α-cristobalite SiO$_{2}$(101) at a hydroxyl coverage of 4.9 nm⁻² (one OH per silanol Si), reaction O-Al(iBu)2* + NH3 → O-Al(iBu)(NH2)* + isobutane (co-reactant's ligand exchange; following O-H* + Al(iBu)3 → O-Al(iBu)2* + isobutane; the grafted Al is bonded to one O and one OH of the surface), 1.63 nm² cell by rev-vdW-DF2//r2SCAN+rVV10 (remark: not checked against measurements; includes a rearrangement of the surface) -> energy of adsorption of the unreacted species (exothermic taken as negative) -1.08 eV
hydroxylated monoclinic ZrO$_{2}$($\bar{1}$11) surface (4.5 bridging OH/nm²), N atom (in C6H17HfN2O; bonded to 2 C and Hf, and to Zr of the surface) of the adsorbed product of the step O-Hf(NEtMe)3* + H2O → O-Hf(NEtMe)2(OH)* + HNEtMe (earlier: Hf(NEtMe)4 binds at O-H and loses NEtMe as HNEtMe), coverage 0.75 per nm² by PBEsol ΔSCF on r2SCAN+rVV10 geometries (remark: its lab check passed, but had no case like this; the product may have lower forms) -> BE(N 1s) relative to E$_{vac}$ of the surface prior to adsorption (single-line experimental calibration) 402.68 eV
Ge(001)-(2×1) with all other surface sites capped by H, reaction F* + H* → HF(g) (recombinative desorption) at neighbouring atoms of two dimers in one row (Ge-F and Sn-H), 2.56 nm² cell by rev-vdW-DF2//r2SCAN+rVV10 (remark: r2SCAN+rVV10 missed its lab check on barriers) -> ΔE‡ 1.30 eV, reverse activation energy from the adsorbed products 0.38 eV, ΔE‡_overall, largest rise from any state to a subsequent one, desorption step included 1.30 eV
alpha-AlF$_{3}$ (01$\bar{1}$2), 6-fold coordinated site, reaction Al* + 3 F* + 3 SiCl4(g) → Al vacancy + AlCl3(g) + 3 SiFCl3(g) at a top Al atom (originally bonded to 6 F), 1.92 nm² cell by HSE06-D3(BJ)//r2SCAN+rVV10 (remark: r2SCAN+rVV10 missed its lab check on which materials etch) -> total reaction energy per atom removed 4.46 eV
Ta(NtBu)(NEt2)3 adsorbed on bare GaN(10-10), coverage 0.55 per nm², intact by r2SCAN+rVV10 (remark: partly dissociated, with a bond stretched by over 18%) -> shortest bond from adsorbate Ta to surface N 2.16 Å, shortest bond from adsorbate N to surface Ga 1.98 Å, largest Ta-N bond length change, adsorbed minus free molecule 0.419 Å, largest C-N bond length change, adsorbed minus free molecule 0.043 Å, largest C-H bond length change, adsorbed minus free molecule -0.012 Å
beta-Ga2O3 (C2/m), Fe on Ga's site next to Mg on Ga's site, charge 0, spin 2, on the Ga site with 6 O at a mean 2.00 Å and the Ga site with 6 O at a mean 2.00 Å, about C1 symmetry, nucleus: Fe with 6 O at 1.79 to 2.10 Å, part of the defect and with the most spin by DD-PBE0 on HSE06 geometries (remark: transition-metal guests' couplings missed their lab check; the orbital term is left out, and may be large) -> isotropic ⁵⁷Fe hyperfine coupling constant A$_{iso}$ -17.4 MHz, iron-57 axial hyperfine constant (A∥ − A$_{iso}$)/2 3.20 MHz
titanium monosilicide (Pnma), potassium diffusion by exchange with a vacancy, on Si's site, paired with a vacancy of Si, axes b < c < a by r²SCAN (remark: this method missed its lab check; an upper bound) -> activation energy of diffusion at a fixed vacancy concentration 0.75 eV
TiN(111)/Hf$_{0.5}$Zr$_{0.5}$O$_{2}$ (orthorhombic)/TiN(111) + 5.6 O/nm², Si on Zr's site (3.2 Å into the orthorhombic Hf0.5Zr0.5O2 from the electrode's outer plane that the polarization points away from; nearest its centre are Si at 0.0 Å, O at 1.6 Å and O at 1.6 Å) in a stack by PBEsol on r2SCAN geometries (remark: atoms' shifts narrowly missed their lab check; one small model of the interface; the oxide has a head-to-head domain wall) -> initial-state shift in the 1s binding energy of one oxygen atom caused by the defect centered 3.4 Å away 0.04 eV, defect-induced ΔE$_{B}$(O 1s) (initial state, averaged over 2 atoms 3.5 Å from the defect center, lower of 2 distinct values there) -0.03 eV, initial-state O 1s core-level shift (CLS) in binding energy due to the defect for a single atom at 3.5 Å from its centre (higher in value of 2 inequivalent sites there) 0.02 eV
amorphous InGaO_x (In/Ga = 2/1), O atom (bonded to 4 In at 2.10 to 2.27 Å), defect-free, quenched sample 7 by LAK on r2SCAN geometries (remark: such values missed their lab check; a learned potential made the glass) -> ¹⁷O quadrupolar coupling constant C_Q 1.75 MHz
β-Si3N4(0001) with 6.0 NH2 and 6.0 NH per nm², gain peak (mostly the symmetric N-H stretch of weakly hydrogen-bonded NH2 bonded to Hf and Si) in the infrared difference spectrum (after less before, reacting groups only, field normal to the surface, 20 cm-1 line width) of the step N-HfCl2(NH2)* + NH3 → N-HfCl(NH2)2* + HCl (earlier: HfCl4 binds at N-H and loses Cl as HCl, then NH3 replaces the grafted group's Cl with NH2, releasing HCl), 1.5 nm² cell by r2SCAN+rVV10 (remark: such values missed their lab check in r2SCAN+rVV10; the product may have lower forms) -> band position (harmonic approximation) 3389 cm⁻¹
the transition state of the gas-phase protolysis Al(C2H5)3 + PH3 → Al(C2H5)2(PH2) + C2H6, singlet path by ωB97X-D3(BJ) -> absolute value of the imaginary frequency 1257 cm⁻¹, Al–H bond length (additional bond between the reactants) 1.71 Å, order of the additional aluminum-hydrogen bond between the two reacting species from Mayer analysis 0.23, sum of Hirshfeld charges on the atoms of the first reactant 0.00 e
amorphous phase of In-Ga-Zn-O with 2:3:1 cation stoichiometry, O atom (bonded to 3 Ga at 1.92 to 1.95 Å), defect-free, quenched sample 6 by LAK on r2SCAN geometries (remark: such values missed their lab check; a learned potential made the glass) -> ¹⁷O quadrupolar coupling constant C_Q 4.93 MHz
luzonite Ga$_{0.75}$Al$_{0.25}$As, point defect Se$_{As}$, an ordered alloy by HSE06 + a hydrogenic model with r2SCAN's band mass (remark: this method missed its lab check) -> (1+/0) level relative to the valence band maximum 1.67 eV, (1+/0) level's depth below the conduction band minimum 0.00 eV
bare NiAl(110), ordered monolayer of the alcohol C18H38O (R-OH → RO* + ½ H2, R = octadecyl), 3.46 molecules per nm², 2 per cell by rev-vdW-DF2 (remark: this kind of calculation missed its lab check) -> ML thickness (top atom of uncoated substrate to top atom of film, leaving out H) 16.0 Å
freestanding anatase (I41/amd) TiO$_{2}$ (101) slab with 6 cation layers, 2×1 cell, bare, doped with 2 In for Ti and 1 O vacancy per 39 Å² cell, dopants in the second cation layer by one-shot HSE06 on r2SCAN+rVV10 orbitals and geometries (remark: the same calculation in r2SCAN+rVV10 missed its lab check) -> ΔE$_{seg}$(In) relative to the middle of the film, < 0 if favorable -0.044 eV per In
a shorted capacitor of polar (Pca21) Hf0.5Zr0.5O2 (111) between Pt(111) electrodes, 6 cation planes thick, ordered alloy, fcc Pt strained to fit the film, abrupt single-domain model, polarization counted from cubic fluorite, with 1/2 N added for each outermost cation at its top interface, polarized away from the top interface by LDA on r2SCAN+rVV10 geometries (remark: not checked against measurements; an electrode reconstructed; an electrode reconstructed in the reference capacitor; includes any change in the interface's reconstruction) -> uncorrected reaction energy for N uptake by the stoichiometric interface from N$_{2}$ at 0 K 0.61 eV per N added
the reaction CH3OH* → CH3O* + H* on Al-terminated Ni2Al3(10-11) by rev-vdW-DF2 -> breaking O-H bond distance at the TS 1.28 Å, rigid-slab imaginary frequency at the first-order saddle point, given as a positive number 1325 cm⁻¹, net Bader charge of the adsorbate at the transition state -0.78 e, E$_{ZPE}$(TS) − E$_{ZPE}$(IS) -0.18 eV
amorphous HfO2 with 6.7 OH per nm², Si atom (bonded to 4 I, and to 2 O of the surface) of intact adsorbed SiI4, coverage 0.84 per nm² by HSE06 ΔSCF on r2SCAN+rVV10 geometries (remark: its lab check passed, but had no case like this; one small patch, and a learned potential made the glass; at best metastable, as a reacted form is lower) -> BE(Si 2p3/2) relative to E$_{vac}$ of the surface prior to adsorption (single-line experimental calibration) 107.20 eV
CH$_{3}$CH$_{2}$I(ads) → CH$_{3}$CHI(ads) + H(ads) on Rh(111) at a F precoverage of 9.9 nm⁻², 1.01 nm² cell by rev-vdW-DF2 (remark: not checked against measurements; an adsorbed state may be short-lived) -> reaction energy relative to isolated adsorbed species, without coadsorbate interactions 0.28 eV
zinc blende aluminum monophosphide (F$\bar{4}$3m), point defect Ge$_{P}$, charge -1 by PBEsol (partly with r2SCAN force constants) + T-matrix (remark: not checked against measurements; the defect's scattering is probably a little low; a charged defect's resonance can depend on the cell's size) -> lowest resonance frequency of phonon scattering from scattering phase shifts, sharp and broad resonances alike 2.8 THz
amorphous phase of In-Ga-Zn-O with 1:2:1 cation stoichiometry, Ga atom (bonded to 4 O at 1.81 to 1.90 Å), defect-free, quenched sample 5 by LAK on r2SCAN geometries (remark: such values missed their lab check; a learned potential made the glass) -> gallium-71 quadrupolar coupling C_Q 24.8 MHz
amorphous-phase ZrF$_{4}$, reaction Zr* + 4 F* + 4 Hhfac(g) → Zr vacancy + Zr(hfac)4(g) + 4 HF(g) at a top Zr atom (originally bonded to 6 F), 1.39 nm² cell by r2SCAN+rVV10 (remark: this method missed its lab check on which materials etch; one site of one small amorphous model) -> total reaction energy per atom removed 2.37 eV
amorphous phase of In-Ga-Zn-O with 4:1:1 cation stoichiometry, O atom (neighbours Zn at 1.98 Å (which has 5 O), In at 2.06 Å (5 O), In at 2.11 Å (5 O)), defect-free, quenched sample 7, rearranged to a lower form, 1 eV broadening, energy scale calibrated to ZnO's measured peak by LAK with a full core hole on r2SCAN geometries (remark: such values missed their lab check; a learned potential made the glass) -> leading-edge position of the O K-edge XAS at σ$_{abs}$ = 0.25 Mb 531.20 eV, O K-edge XAS centroid (528–548 eV) 538.32 eV, O K-edge XAS peak position (1st of 3 peaks) 533.8 eV, O K-edge XAS peak position (peak 2 of 3) 537.8 eV, hν at O K-edge XAS peak 3 of 3 541.0 eV
amorphous In-Ga-Zn oxide (In:Ga:Zn = 1:3:2), H atom (neighbours Zn at 1.56 Å (which has 3 O), Ga at 1.92 Å (4 O); nearest O at 2.34 and 2.48 Å) at interstitial H (charge -1; as H on metal; nearest metals Zn at 1.6 Å, Ga at 1.9 Å, Ga at 2.7 Å, Zn at 2.7 Å and Zn at 3.6 Å) by LAK on r2SCAN geometries (remark: such values missed their lab check, which had only other elements; a learned potential made the glass; usually not the lowest form at this charge) -> NQCC C_Q for ²H 0.069 MHz, η (EFG) 0.33